DFT results

According to GGA-PBEsol, HfPdNiAl (space group P-3m1) has a reflectance at 589 nm of 40.06 %, a refractive index at 589 nm of 3.073, an extinction coefficient at 589 nm of 1.979, a refractive index at 193 nm of 1.450 and an extinction coefficient at 193 nm of 2.052. According to GGA-PBEsol, Al₂ZnPd₅ (space group Cmmm) has a reflectance at 589 nm of 60.58 %, a refractive index at 589 nm of 2.938, an extinction coefficient at 589 nm of 3.782, a refractive index at 193 nm of 1.597 and an extinction coefficient at 193 nm of 1.601. According to GGA-PBEsol, inverse perovskite InSc₃N (uniaxial [001] strain of +1.5%, laterally clamped) has a reflectance at 589 nm of 52.64 %, a refractive index at 589 nm of 4.186, an extinction coefficient at 589 nm of 2.909, a refractive index at 193 nm of 1.169 and an extinction coefficient at 193 nm of 1.972. At the GGA-PBEsol level, Al₆CuNiIr₂ (space group Amm2) (at p = 5 GPa) shows a reflectance at 589 nm of 44.38 %, a refractive index at 589 nm of 3.124, an extinction coefficient at 589 nm of 2.337, a refractive index at 193 nm of 1.903 and an extinction coefficient at 193 nm of 2.425. According to r²SCAN, YMg₃Te₄ (space group Cmmm) (+3% equibiaxial strain in (001)) has a reflectance at 589 nm of 19.61 %, a refractive index at 589 nm of 2.571, an extinction coefficient at 589 nm of 0.202, a refractive index at 193 nm of 1.327 and an extinction coefficient at 193 nm of 2.301. According to LDA, Mo₃V (space group Fm3̄m) has a reflectance at 589 nm of 61.81 %, a refractive index at 589 nm of 4.026, an extinction coefficient at 589 nm of 4.112, a refractive index at 193 nm of 0.666 and an extinction coefficient at 193 nm of 2.922. At the r²SCAN level, Al₄VCr₃ (space group P4/mmm) shows a reflectance at 589 nm of 50.93 %, a refractive index at 589 nm of 3.710, an extinction coefficient at 589 nm of 2.839, a refractive index at 193 nm of 2.449 and an extinction coefficient at 193 nm of 2.006. According to r²SCAN, Mo2C (space group Pnma) has a reflectance at 589 nm of 54.24 %, a refractive index at 589 nm of 3.534, an extinction coefficient at 589 nm of 3.215, a refractive index at 193 nm of 1.920 and an extinction coefficient at 193 nm of 2.451. According to r²SCAN, MgHf3C (space group Pm-3m) has a reflectance at 589 nm of 46.59 %, a refractive index at 589 nm of 3.348 and an extinction coefficient at 193 nm of 1.478. According to rev-vdW-DF2, B₃N₂P (space group Fmm2) (at p = 2 GPa) has a reflectance at 589 nm of 34.83 %, a refractive index at 589 nm of 3.872, an extinction coefficient at 589 nm of 0.172, a refractive index at 193 nm of 1.744 and an extinction coefficient at 193 nm of 0.784. According to LDA, chalcopyrite InAgSe₂ (space group I4̄2d) (+2.4% uniaxial strain parallel to [001]) has a reflectance at 589 nm of 31.94 %, a refractive index at 589 nm of 2.989, an extinction coefficient at 589 nm of 1.287, a refractive index at 193 nm of 1.724 and an extinction coefficient at 193 nm of 2.009. In experiments on unstrained InAgSe2 (chalcopyrite, I-42d), the refractive index is 2.62 (at 10600 nm). At the GGA-PBEsol level, Al₃Au₂IrHf₃ (space group P6̄2m) (at p = 12 GPa) shows a reflectance at 589 nm of 51.39 %, a refractive index at 589 nm of 3.253, an extinction coefficient at 589 nm of 2.946, a refractive index at 193 nm of 1.951 and an extinction coefficient at 193 nm of 2.181. According to mBEEF, GaCrV₂O₆ (space group R3) has a reflectance at 589 nm of 16.91 %, a refractive index at 589 nm of 2.394, an extinction coefficient at 589 nm of 0.075, a refractive index at 193 nm of 2.466 and an extinction coefficient at 193 nm of 1.114. At the GGA-PBEsol level, V₂YO₆ (space group P3̄1m) shows a reflectance at 589 nm of 26.23 %, a refractive index at 589 nm of 3.098, an extinction coefficient at 589 nm of 0.066, a refractive index at 193 nm of 2.116 and an extinction coefficient at 193 nm of 1.766. According to GGA-PBEsol, Pt₇Ta (space group C2/m) has a reflectance at 589 nm of 67.04 %, a refractive index at 589 nm of 3.194, an extinction coefficient at 589 nm of 4.601, a refractive index at 193 nm of 1.405 and an extinction coefficient at 193 nm of 1.743. According to WC, beta′-RuTa (-1.5% uniaxial strain parallel to [001]) has a reflectance at 589 nm of 51.86 %, a refractive index at 589 nm of 4.218, an extinction coefficient at 589 nm of 2.796, a refractive index at 193 nm of 1.258 and an extinction coefficient at 193 nm of 3.161. According to GGA-PBEsol, Cu₆SiGe (space group Pmm2) (-1% uniaxial strain parallel to [100]) has a reflectance at 589 nm of 53.42 %, a refractive index at 589 nm of 2.999, an extinction coefficient at 589 nm of 3.124, a refractive index at 193 nm of 1.400 and an extinction coefficient at 193 nm of 2.084. According to GGA-PBEsol, AlRh₄Ti₅ (space group P4/mmm) (using the Ti₅Mo₄Al cell parameters) has a reflectance at 589 nm of 48.25 %, a refractive index at 589 nm of 3.510, an extinction coefficient at 589 nm of 2.606, a refractive index at 193 nm of 0.889 and an extinction coefficient at 193 nm of 2.551. According to LAK, CrB-type NbB (space group Cmcm) (+3% biaxial strain in the (010) plane) has a reflectance at 589 nm of 52.56 %, a refractive index at 589 nm of 3.121, an extinction coefficient at 589 nm of 3.055, a refractive index at 193 nm of 1.931 and an extinction coefficient at 193 nm of 2.171. According to r²SCAN, Ru₆TiScB (space group P4/nmm) has a reflectance at 589 nm of 59.63 %, an extinction coefficient at 589 nm of 3.779, a refractive index at 193 nm of 1.184 and an extinction coefficient at 193 nm of 2.382. According to MVS, L12 PtNi3 (space group Pm-3m) has a reflectance at 589 nm of 69.06 %, a refractive index at 589 nm of 2.503, an extinction coefficient at 589 nm of 4.482, a refractive index at 193 nm of 1.263 and an extinction coefficient at 193 nm of 1.637. At the r²SCAN level, Ir₂MoCr (space group P2/m) (using the CrFeIr₂ cell parameters) shows a reflectance at 589 nm of 60.43 %, a refractive index at 589 nm of 5.140, an extinction coefficient at 589 nm of 3.775, a refractive index at 193 nm of 1.389 and an extinction coefficient at 193 nm of 3.095. At the PBEsol+D3(BJ) level, AlBPSb (space group Pm) shows a reflectance at 589 nm of 39.45 %, a refractive index at 589 nm of 4.308, an extinction coefficient at 589 nm of 0.532, a refractive index at 193 nm of 1.172 and an extinction coefficient at 193 nm of 2.681. At the r²SCAN+rVV10 level, PbMoO₂ (space group P3m1) shows a reflectance at 589 nm of 62.95 %, a refractive index at 589 nm of 1.263, an extinction coefficient at 589 nm of 2.917, a refractive index at 193 nm of 1.938 and an extinction coefficient at 193 nm of 0.975. According to r²SCAN, PtRu8 (space group I4/mmm) has a reflectance at 589 nm of 75.87 %, a refractive index at 589 nm of 3.440 and a refractive index at 193 nm of 0.733. According to LAK, ZrHf₂N₂ (space group R3m) (at p = 10 GPa) has a reflectance at 589 nm of 48.96 %, a refractive index at 589 nm of 2.706, an extinction coefficient at 589 nm of 2.734, a refractive index at 193 nm of 2.366 and an extinction coefficient at 193 nm of 1.378. At the WC level, NiTa₇ (space group I4/mmm) shows a reflectance at 589 nm of 64.63 %, a refractive index at 589 nm of 2.834, an extinction coefficient at 589 nm of 4.165, a refractive index at 193 nm of 1.322 and an extinction coefficient at 193 nm of 2.939. At the MVS level, AlGa₃NSb₃ (space group R3m) shows a reflectance at 589 nm of 27.73 %, a refractive index at 589 nm of 3.167, an extinction coefficient at 589 nm of 0.406, a refractive index at 193 nm of 1.281 and an extinction coefficient at 193 nm of 2.498. According to GGA-PBEsol, Al₆N₂P₃As (space group P3m1) (at p = 4 GPa) has a reflectance at 589 nm of 26.94 %, a refractive index at 589 nm of 3.152, an extinction coefficient at 589 nm of 0.130, a refractive index at 193 nm of 1.789 and an extinction coefficient at 193 nm of 2.563. At the r²SCAN level, Hf3Au5 (space group P4/mmm) (on the lattice of Ti3Au5) shows a reflectance at 589 nm of 46.69 %, a refractive index at 589 nm of 3.252, an extinction coefficient at 589 nm of 2.514, a refractive index at 193 nm of 2.156 and an extinction coefficient at 193 nm of 2.481. At the GGA-PBEsol level, Mo₄W₅Ta (space group P4/mmm) (under biaxial strain of +3% in the (001) plane, other dimensions fixed) shows a reflectance at 589 nm of 57.88 %, a refractive index at 589 nm of 3.893, an extinction coefficient at 589 nm of 3.610, a refractive index at 193 nm of 0.945 and an extinction coefficient at 193 nm of 2.982. According to r²SCAN, Rh8CuNi (space group P4/mmm) has a reflectance at 589 nm of 80.73 %, a refractive index at 589 nm of 2.118, a refractive index at 193 nm of 0.723 and an extinction coefficient at 193 nm of 2.055.